compound & system & method & remark & result \\
\hline
AlCl3 adsorbed on dried amorphous SiO2, with strained, exposed Si and 1.4 free OH per nm² & coverage 0.69 per nm², intact & r²SCAN+rVV10 & one small patch, and a learned potential made the glass; the surface is metastable, as it has a lower form; at best metastable, as a reacted form is lower in r2SCAN+rVV10 & deformation energy of the surface 0.21 eV; adsorbate preparation energy 0.33 eV; adsorbate-slab interaction energy, excluding deformation energies -2.14 eV; nonlocal dispersion contribution to the adsorption energy -0.33 eV; ΔZPE_ads 0.03 eV; highest harmonic vibrational frequency of the adsorbate 570 cm^-1 \\
atomic F adsorbed on hydroxylated monoclinic HfO2(-111), with 2.3 terminal OH, 2.3 bridging OH and 2.3 H2O per nm² & coverage 0.76 per nm² & r²SCAN+rVV10 & - & deformation energy of the surface 1.75 eV; adsorbate-slab interaction energy, excluding deformation energies -4.52 eV; nonlocal dispersion contribution to the adsorption energy -0.09 eV; ΔZPE_ads 0.05 eV; highest harmonic vibrational frequency of the adsorbate 471 cm^-1 \\
O$_3$ on fluorinated α-Al$_2$O$_3$(0001), bridging F density 15.3 × 10¹⁴ cm⁻² & coverage 0.73 per nm², intact & r²SCAN+rVV10 & - & deformation energy of the surface 0.00 eV; adsorbate preparation energy 0.00 eV; adsorbate-slab interaction energy, excluding deformation energies -0.21 eV; nonlocal dispersion contribution to the adsorption energy -0.13 eV; ΔZPE_ads 0.02 eV; highest harmonic vibrational frequency of the adsorbate 1242 cm^-1 \\
HBr at the mono-H-terminated Si(111) surface, one H per topmost Si & coverage 0.87 per nm², intact & r²SCAN+rVV10 & - & deformation energy of the surface 0.00 eV; adsorbate preparation energy 0.00 eV; adsorbate-slab interaction energy, excluding deformation energies -0.13 eV; nonlocal dispersion contribution to the adsorption energy -0.08 eV; ΔZPE_ads 0.02 eV; highest harmonic vibrational frequency of the adsorbate 2516 cm^-1 \\